Formula	Space group	Functional	Result
LiCaAgC<sub>4</sub>	Cm, no. 8	r2SCAN	density 3.37 g/cc; signed distance to the hull of all other phases (positive above) 325 meV per atom; cohesive energy 5.11 eV/atom
SrCdSiS<sub>4</sub>	I-4, no. 82	an optimally tuned hybrid (PBE-based, with a spin-orbit correction)	offset of the lowest direct gap above the band gap, calculated with the optimally tuned hybrid 0.08 eV